Crystal, Symmetry, Case, Method, Remark, Electron affinity [eV]
MoAgLiO₄(1 0 0) slab, I-4, 5.0-Å-thick slab, r2SCAN, -, 3.69
Ge₄Si(1 0 0) slab, C2/m, "slab thickness 17.2 Å, H-passivated", r2SCAN, -, 3.56
NaTlO2, I41/amd, "(101) surface, 4.3 Å film", OFR2, -, 2.98
M-type TaGdO₄(0 1 0) slab, C2/c, 5.5-Å-thick slab, PBEsol, -, 4.41
ZrS₂(0 0 1) slab, Fd-3m, 7.7-Å-thick slab, LDA, -, 5.44
ZnCsAs(11-20) slab, P-6m2, 10.6-Å-thick slab, PBEsol, -, 2.39
AcNaPo₂(11-20) slab, R-3m, 12.0-Å-thick slab, HSEsol, -, 2.90
Tl2Cu2HfS4, C2/m, "(010) surface, 7.4 Å film", PBEsol, -, 3.66
Sr2CdO3, Immm, "(100) surface, 10.6 Å film", rVV10, -, 3.16
BaSrCdPBi(1 1 0) slab, Cmc2₁, 13.3-Å-thick slab, PBEsol, -, 2.27
CoZr₂S₄(0 1 0) slab, Cm, 3.6-Å-thick slab, HSE06, -, 4.22
Ba₂SeTe(11-20) slab, R-3m, 4.8-Å-thick slab, PBEsol, -, 1.86
Ga₂MnO₄(1 1 0) slab, C2/m, 5.7-Å-thick slab, r2SCAN, not the ground state, 3.79
AuBa₂N(11-20) slab, R-3m, 14.0-Å-thick slab, WC, -, 1.69
Al₂In₂AsSb₃(0 1 0) slab, P1, 6.6-Å-thick slab, HSE06, -, 4.51
MgGe₂I₆, C2/m, "nanosheet, 2 ML", HSE06, -, 3.25